ωB97M-V//PBE0-D3(BJ) gives the gas-phase reaction CH2NH → HCN + H2 (remark: this method missed its lab check on main-group barriers) a one-step enthalpy of activation, 298 K of 403.9 kJ mol⁻¹.

r2SCAN+rVV10 gives the reaction O-H* + MoCl5 → O-MoCl4* + HCl at a full inhibitor layer of (dimethylamino)trimethylsilane (bound by SiMe3(NMe2) + H* → SiC3H9* + C2H7N; 2.8 per nm²) on OH-terminated amorphous SiO2 (4.1 OH nm⁻²) (cell footprint 1.45 nm²) (remark: not checked against measurements; an unconfirmed saddle; one patch of a glass that a learned potential made; the slab has a lower form) a transition-state energy referenced to the reactants at infinite separation of 1.68 eV, a reaction barrier from the adsorbed state of 2.24 eV and a shift of the transition-state energy by the inhibitor, inhibited less uninhibited surface, each at its best site of 2.10 eV.

ωB97M-V//ωB97X-D3(BJ) gives the gas-phase dissociative electron attachment e⁻ + GeMeBr → GeBr + CH3⁻ (remark: not checked against measurements) an E_th (thermochemical, 0 K) of 2.63 eV.

r2SCAN predicts that a Zn atom (bonded to 4 O; 3.92 Å from the defect) at interstitial H (charge -1; as H on metal; nearest metals Ga at 1.6 Å, In at 2.1 Å, Ga at 2.9 Å, Ga at 3.3 Å and Ga at 3.7 Å) in amorphous indium gallium zinc oxide with an atomic ratio of In:Ga:Zn = 2:1:1 (remark: such values missed their lab check; a learned potential made the glass; usually not the lowest form at this charge; includes a lasting rearrangement of the glass) has a zinc-67 quadrupolar coupling C_Q of 20.3 MHz and an asymmetry η_Q of the quadrupole coupling tensor of 0.47.

PBEsol on r2SCAN geometries predicts that Ir on W's site in amorphous W39Si23N38 (mean over sites) (remark: not checked against measurements; a learned potential made the glass; sites were chosen for an easy hop of the host's atom) has an E_b(solute–V_W), neighbouring pair, positive for attraction of -0.25 eV, an E_m (hop into adjacent W vacancy) of 1.36 eV and a Q − Q_self for the vacancy hop, with W as the self-diffusing atom (barrier difference less binding) of 0.05 eV.

r2SCAN+rVV10 predicts that an isolated TiO2(001) slab of 6 cation layers cleaved from bulk anatase (I41/amd) (2×2 slab model with a 57 Å² cross section, 3 HF added to each of its two faces) (remark: not checked against measurements) has an expansion (+) or contraction (−) of the 1–2 cation layer spacing relative to bulk (numbering starts at the outermost layer, both faces averaged) of -0.6 %, an expansion (+) or contraction (−) of the 2–3 cation layer spacing relative to bulk (numbering starts at the outermost layer, both faces averaged) of -0.1 % and an expansion (+) or contraction (−) of the 3–4 cation layer spacing relative to bulk (numbering starts at the outermost layer, both faces averaged) of 0.0 %.

transition-state theory on HSE06-D3(BJ)//r2SCAN+rVV10 predicts that the etch step (*Si)2(*SiCl)SiCl + HCl(g) → (*Si)2SiCl2 + *SiHCl (HCl breaking the Si-Si dimer bond) on Si(100)-(2×1) passivated with one Cl per dimer atom (two per dimer) (simulation cell with a 1.18 nm² cross-section parallel to the surface) (remark: r2SCAN+rVV10 missed its lab check on barriers; a lower path may exist) has a log10 of the pseudo-first-order rate constant in s⁻¹ per free site, from the gas at 1 Torr and 25 °C of -25.1, a log10 of the pseudo-first-order rate constant in s⁻¹ per free site, from the gas at 1 Torr and 250 °C of -13.2, a log10 of the pseudo-first-order rate constant in s⁻¹ per free site, from the gas at 1 Torr and 600 °C of -6.8, a log10 of the surface reaction rate constant in s⁻¹ at 25 °C, from the adsorbed state of -19.2 and a log10 of the surface reaction rate constant in s⁻¹ at 250 °C, from the adsorbed state of -6.5.

transition-state theory on optB88-vdW//r2SCAN+rVV10 gives the reaction BuSH → C4H9S* + H* (BuSH = butanethiol) on bare Mo(110) (1.12 nm² cell, gas at 10 Pa) (remark: r2SCAN+rVV10 missed its lab check on sticking probabilities; with estimated vibrations) a base-10 logarithm of the per-site net rate in s⁻¹ at 150 °C, assuming no competing reactions of 4.4, a base-10 logarithm of the per-site net rate in s⁻¹ at 250 °C, assuming no competing reactions of 4.4, a base-10 logarithm of the per-site net rate in s⁻¹ at 350 °C, assuming no competing reactions of 4.3 and a base-10 logarithm of the per-site net rate in s⁻¹ at 450 °C, assuming no competing reactions of 4.3.